DFT results

r2SCAN+rVV10 predicts that CdIn4As4Se (R3m) has a crystallographic density D_x of 5.60 g/cc, a signed distance to the hull of all other phases (positive above) of 8 meV atom⁻¹ and an E_coh of 3.11 eV per atom. r2SCAN+U gives rhombohedral BaNi3V2O8(OH)2 (R-3m) a ΔE_f of -2.0 eV per atom. HSE06 predicts that tetragonal Sr2YOsO6 (P4/mnc) has a calculated E_g (direct) of 2.45 eV. r2SCAN gives the (11-22) surface of Zr5HgPb3 (P63/mcm) a surface energy σ of 1.3 J/m².